Formula & Space group & Method & Volume per atom [Å³/atom] \\
\hline
PbPd3O4 & #74 & HSEsol & 13.2 \\
Mg16TcSb7N24 & Pm & r2SCANh & 13.3 \\
Hf7AsO16 & P1 & r2SCAN & 11.6 \\
Zr16Cd5Ga5N8 & #160 & r2SCAN & 16.9 \\
Fe6CoPd3 & #12 & r2SCAN & 12.9 \\
ErCuO2 & #194 & r2SCAN & 14.8 \\
Ba23AgW7TcO48 & #216 & HSEsol & 16.7 \\
Li3Rh4AgCd4Sn4 & P-42m & r2SCAN+rVV10 & 16.8 \\
SnIrCl5 & #4 & r2SCAN & 30.0 \\
infinite-layer SrCuO2 & - & r2SCAN+U & 13.2 \\
Ba3BeO4 & #167 & r2SCAN & 17.6 \\
Sc3W2Si4 & #92 & r2SCAN & 16.2 \\
Hf3Cu3Sn3Sb & #161 & r2SCAN+rVV10 & 19.0 \\
OsSb2Se & P21/c & PBEsol & 23.4 \\
HgCrO4 & P21/c & r2SCAN+U & 14.4 \\
Ba3Ag2O5 & Cmcm & r2SCAN & 17.7 \\
Rb6Al3H4F11 & #25 & r2SCAN & 19.3 \\
AlGeSe & #164 & r2SCAN+rVV10 & 24.1 \\
RuSi64 & #215 & r2SCAN & 19.9 \\
YIrTe4 & #62 & r2SCAN+rVV10 & 28.8 \\
Sc16Ge11Bi & #81 & r2SCAN & 20.5 \\
RaThSbS & #129 & r2SCAN+rVV10 & 33.2 \\
ordered Hf0.5Zr0.5Se2 & #10 & rev-vdW-DF2 & 25.0 \\
La2ThScNi2 & Pmm2 & r2SCAN & 26.6 \\